crystal, system, theory, min. Mo-Br distance (centre to ligand) [Å], longest Mo–Br distance from the central atom to a ligand [Å], smallest ∠(Br–Mo–Br) [degrees], max. bond angle Br-Mo-Br [degrees]
gaseous MoBr4⁻, "quartet, anion of: molybdenum tetrabromide", ωB97X-D3(BJ), 2.437, 2.498, 99, 141